DFT results

W2GeSi3 [Amm2]; DFT (PBEsol); N(E) within ~0.2 eV of E_F 0.114 states/eV per atom; free-carrier plasma energy averaged over all directions 2.745 eV; orientation-averaged ρλ product 45.10 10⁻¹⁶ Ω m²
NbVAu2 [P4/mmm], +1.5% biaxial strain in the (110) plane; HSE06 hybrid DFT (remark: without LO-TO splitting); highest Γ-point phonon frequency 204 cm^-1
hexagonal Zr3Cu4Si2 (zirconium copper silicide) [P-62m, no. 189], with the lattice vectors of Zr3Cu4Ge2; HSE06 hybrid DFT; computed energy gap 0.00 eV
orthorhombic LuCdNO [Pmma, no. 51]; DFT (PBEsol) (remark: doubtful: two programs disagree under PBEsol); direction-averaged optical dielectric constant 6.321; n_avg (long-wavelength limit, mean over directions) 2.514